Computed values

1. fluorinated bixbyite In2O3(111) with 3.4 bridging F per nm², recoil ejection of F from the surface, kick along the outward normal to the F atom, which has 2 F-In bonds to the surface and is outermost, 1.78 nm² cell at 0 K, one trajectory after a recoil of 5.29 eV: r2SCAN molecular dynamics (remark: the fragment may still share charge with the slab where its flight was stopped) F rise (t = 7.51 fs) 0.54 Å, F rise (t = 15.91 fs) 1.07 Å, F rise (t = 24.12 fs) 1.51 Å, F rise (t = 35.95 fs) 2.04 Å, F rise (t = 50 fs) 2.57 Å, F rise (t = 63.13 fs) 3.01 Å
2. initially adsorbate-free Al(100) slab with F added at an areal density of 9.4 nm⁻², recoil ejection of F from the surface, kick along the outward normal to the F atom, which has 1 F-Al bond to the surface and is outermost, 1.27 nm² cell at 0 K, one trajectory after a recoil of 8.417 eV: r2SCAN molecular dynamics F rise (t = 6.05 fs) 0.54 Å, F rise (t = 13.16 fs) 1.06 Å, F rise (t = 20.34 fs) 1.50 Å, F rise (t = 31.04 fs) 2.02 Å, F rise (t = 44.13 fs) 2.53 Å